Computed values

ZnGeN2 (R3m), Au substituting for Zn, 1 in 7 by GGA-PBEsol -> lattice constant a 3.197 Å, lattice constant c 15.93 Å, mean distance from the doped site to its 4 nearest neighbours 2.175 Å, change in volume per atom 1.979 %
Ca3Ag3P2Bi (#143), Si substituting for P (next to 3 Ag and 6 Ca), substituted fraction x = 1/6 by GGA-PBE -> lattice constant a 7.346 Å, lattice constant c 4.340 Å, mean distance from the doped site to its 9 nearest neighbours 2.930 Å, change in volume per atom 0.625 %
Li15Si4 (#220), Ge substituting for Si, substituted fraction x = 1/8 by GGA-PBEsol -> lattice constant a 10.60 Å, mean distance from the doped site to its 12 nearest neighbours 2.762 Å, change in volume per atom 0.283 %
HfSiC2 (#156) by GGA-PBEsol -> lattice constant a 3.282 Å, lattice constant c 16.63 Å
W2MoCrC4 (#25), Re substituting for W (site 1 of 2), 12.5% Re-doped by r²SCAN -> lattice constant a 2.876 Å, lattice constant b 5.563 Å, lattice constant c 4.960 Å, mean distance from the doped site to its 6 nearest neighbours 2.181 Å, change in volume per atom -0.364 %
ZnGaPS (R3m), As substituting for S, 1 in 7 by r²SCAN -> lattice constant a 3.836 Å, lattice constant c 18.97 Å, mean distance from the doped site to its 4 nearest neighbours 2.386 Å, change in volume per atom 0.860 %
Rb2Hg7 (P-3m1), Ba substituting for Rb, 16.7% Ba by GGA-PBEsol -> lattice constant a 6.824 Å, lattice constant c 6.412 Å, mean distance from the doped site to its 18 nearest neighbours 3.842 Å, change in volume per atom -1.572 %
antiferrodistortive strontium titanium oxide by GGA-PBEsol -> lattice constant a 5.487 Å, lattice constant c 7.809 Å, density 5.184 g/cm³, mean distance to the nearest neighbour 2.084 Å, shortest distance between two atoms 1.949 Å; vs experiment: a = 5.51, c = 7.798 Å (tetragonal, below 105 K); SrTiO3 (tausonite, cubic perovskite, Pm-3m): density = 5.12 g/cm³
tantalum monocarbide (#139), F substituting for C, -2% biaxial strain in the (001) plane, 1/16 doping by GGA-PBE -> lattice constant a 3.103 Å, lattice constant c 4.551 Å, mean distance from the doped site to its 6 nearest neighbours 2.426 Å, change in volume per atom 1.044 %
HfTi3Si8 (#21) by LDA -> lattice constant a 8.225 Å, lattice constant b 8.542 Å, lattice constant c 4.789 Å
TiTaCN (R3m) by GGA-PBEsol -> lattice constant a 3.065 Å, lattice constant c 15.09 Å
boron nitride (#187) by r2SCAN+rVV10 -> lattice constant a 2.502 Å, lattice constant c 6.449 Å, density 2.357 g/cm³, mean distance to the nearest neighbour 1.445 Å, mean distance from B to its 3 nearest neighbours 1.445 Å; vs experiment: a = 2.504, c = 6.674 Å (α-BN, graphite type); BN (zincblende, F-43m): density = 3.45 g/cm³ (experimental, not X-ray)